Computed values

We ran HSE12s on AlW (P-1) (constrained to the WPt lattice) and found that its density of states within about 0.4 eV of the Fermi level is 0.394 states/eV per atom.